DFT results

HSE06 ΔSCF on r2SCAN geometries gives an In atom (with a share of the trapped electrons; neighbours O at 2.16, 2.18, 2.18 and 2.25 Å; nearest metal In at 2.89 Å; 2.48 Å from the defect) at an O vacancy holding one H (charge -1; as H on metal; the missing O was bonded to 1 In and 2 Ga; nearest metals Ga at 1.7 Å, Ga at 1.8 Å, In at 2.5 Å, Ga at 3.4 Å and Zn at 3.4 Å) in amorphous InGaZnO4 (cooled at 270 K/ps) (remark: not checked against measurements; a learned potential made the glass; metals trap two of the electrons, and in HSE06 such forms are almost never as stable as charge +1; includes a lasting rearrangement of the glass; without the cell's charged background, about 0.2 eV higher per unit of positive charge) a ΔEB(In 3d) with respect to the pristine-film In average of 0.28 eV.